Simulation summary

At the r2SCAN+rVV10 level, the reaction O-Mn(C5H5)* + NH3 → O-Mn(NH2)* + CpH (co-reactant's ligand exchange; following O-H* + MnCp2 → O-Mn(C5H5)* + CpH; the grafted Mn is bonded to one O and one OH of the surface) on α-cristobalite SiO2(101) with 4.9 single Si-OH groups per nm² (surface cell area 1.63 nm²) (remark: the reference surface isn't in its lowest form) shows a QTAIM (Bader) charge of the reacting Mn atom at the transition state of 1.46 e, a QTAIM (Bader) charge of the reacting N atom at the transition state of -1.27 e and a QTAIM (Bader) charge of the reacting H atom at the transition state of 0.30 e.